DFT results

Formula, Symmetry, Method, Shear modulus [GPa], Young's modulus [GPa], Poisson ratio, Density [g/cm³], Hydrostatic bulk modulus [GPa], Universal anisotropy index, experiment
strontium calcium copper oxide Sr3CaCu2O6, "Cm, monoclinic", r2SCAN meta-GGA, 62.3, 158, 0.26, 5.21, 109, 0.38, -
Dy-Pd-Pb compound Dy2Pd2Pb, "P4/mbm, tetragonal", r2SCAN meta-GGA, 32.6, 87.4, 0.34, 11.2, 92.1, 0.06, -
potassium molybdenum chloride K3MoCl6, "P21/c, monoclinic", r2SCAN+U+rVV10, 10.6, 27.5, 0.30, 2.62, 22.4, 0.18, -
SrNb5O8, P4/m, r2SCAN meta-GGA, 83.4, 218, 0.31, 6.39, 186, 1.3, -
lanthanum yttrium germanide La3YGe2, "Immm, orthorhombic", r2SCAN meta-GGA, 30.3, 76.7, 0.26, 6.08, 53.6, 0.24, -
Ru-Rh-Zn compound RuRh3Zn2, "P4/mmm, tetragonal", r2SCAN meta-GGA, 101, 263, 0.31, 11.1, 222, 1.8, -
Bi3InS6, Cmc21, r2SCAN+rVV10, 18.8, 50.8, 0.35, 6.16, 55.6, 0.64, -
Mg-Rh-Al compound MgRh4Al3, "P4/mmm, tetragonal", r2SCAN meta-GGA, 114, 286, 0.25, 7.97, 192, 0.00, -
manganese palladium silicide MnPd5Si, "P4/mmm, tetragonal", r2SCAN meta-GGA, 62.8, 167, 0.33, 9.71, 166, 0.36, -
Y5SiSe5, "C2/m, monoclinic", r2SCAN+rVV10, 44.1, 109, 0.23, 5.04, 66.7, 0.79, -
NiV5(PO4)6, "P1, triclinic", r2SCAN+U, 42.2, 115, 0.36, 3.44, 138, 1.8, -
Rh-Au-In compound Rh6AuIn5, "Cmmm, orthorhombic", r2SCAN meta-GGA, 68.9, 183, 0.33, 11.8, 176, 0.77, -
BaAu2Bi2, I4/mmm, r2SCAN+rVV10, 14.2, 39.7, 0.40, 11.1, 64.3, 1.5, -
C6H8O4Zn, "P-1, triclinic", r2SCAN+rVV10, 10.6, 27.2, 0.28, 2.01, 19.0, 2.1, -
Ca-Zn-Ga compound Ca6ZnGa, "I4/mmm, tetragonal", r2SCAN meta-GGA, 17.8, 43.2, 0.21, 2.35, 24.8, 0.36, -
Sc-Ir-Ga compound Sc4Ir7Ga6, "Im-3m, cubic", r2SCAN meta-GGA, 77.4, 203, 0.31, 11.9, 180, 0.00, -
YPd5In2, I4/mmm, r2SCAN meta-GGA, 50.6, 135, 0.33, 10.2, 134, 0.70, -
Sr-Ca-Ag-In compound SrCaAg4In2, "R-3m, rhombohedral", r2SCAN meta-GGA, 20.0, 50.8, 0.27, 6.78, 24.3, 3.6, -
LiNbO3-type ZnGeO3, R3c, r2SCAN meta-GGA, 115, 295, 0.28, 6.52, 223, 0.11, -
Ba-Pd-Sn compound Ba3Pd4Sn4, "Immm, orthorhombic", r2SCAN meta-GGA, 18.3, 49.8, 0.36, 7.18, 58.0, 0.95, -
zinc aluminum telluride ZnAl2Te4, "P-42m, tetragonal", r2SCAN+rVV10, 23.7, 59.5, 0.26, 4.94, 41.0, 0.89, "ZnAl2Te4 (defect chalcopyrite, I-4): density = 4.95 g/cm³ (structure assignment uncertain)"
BaIn2Te2S2, "Cccm, orthorhombic", r2SCAN+rVV10, 15.8, 40.2, 0.27, 4.88, 27.7, 0.63, -
C7H10FN3O3S, "P-1, triclinic", r2SCAN+rVV10, 5.3, 14.2, 0.34, 1.63, 12.5, 2.3, -
TmIrSn, P-62m, r2SCAN meta-GGA, 48.3, 130, 0.34, 13, 133, 1.0, -